formula & system & theory & remark & shortest adsorbate-to-substrate Rh–Si bond distance [Å] & shortest adsorbate-to-substrate C–Si bond distance [Å] & longest Rh–C bond in the adsorbed species [Å] & longest C-C bond length in the adsorbate [Å] & length of the C–O bond in the adsorbed state [Å] \\
\hline
Rh(CH2CHCH2)(CO)2 adsorbed on Si-terminated MnP-type RhSi(011) (axes b < a < c) precovered with 12.6 Si per nm² & 1.58 nm² cell & rev-vdW-DF2 & an adsorbed state may be short-lived; the search may have missed a lower arrangement of the layer & 2.40 & 1.92 & 2.31 & 1.52 & 1.16 \\